First-principles data

1. Al2O2Se (I4/mmm): SevenNet-0 (machine-learned potential) single-crystal elastic constant C11 221.2 GPa, single-crystal elastic constant C12 106.9 GPa, single-crystal elastic constant C13 21.31 GPa, single-crystal elastic constant C33 221.3 GPa, single-crystal elastic constant C44 -40.80 GPa